Simulation summary

| crystal | symmetry | system | functional | result |
|---|---|---|---|---|
| YCuF6 | R-3 | at 300 kelvin | r2SCAN | lattice heat conductivity 2.9 W/m·K; lattice contribution to thermal conductivity in the isotopically pure limit 2.9 W/m·K; phonon thermal conductivity for a grain size of 100 nm 2.1 W/m·K; lattice component of thermal diffusivity 1.1 mm²/s; CV/V 2.54 MJ/(m³ K); heat-capacity-weighted anharmonic linewidth (% of frequency) 3.7 |
| KCdZn2(BO3)2F | P-31c | - | HSE06 | ε_inf 2.71; refractive index n 1.65; birefringence Δn 0.114; R (below Eg) 0.060; electronic part of the polarisability (αel) 14.3 Å³ per formula unit |